Calculated properties

Calculations on Sc3S2 (R-3m) (+6.75% shear strain between [11-20] and [0001]) with DFT-r2SCAN (remark: without LO-TO splitting) yield a maximum zone-center phonon frequency (no LO-TO splitting) of 362 cm-1.
With HSE06+D3(BJ), we obtain for ClF5 (Cmc21) a computed E_g (direct) of 5.870 eV.